Computed values

* orthorhombic SnBi₂Se₂Te₂ [Imm2, #44]: PET-MAD-S 1.6 (machine-learned potential) mean atomic volume 32.9 Å3/atom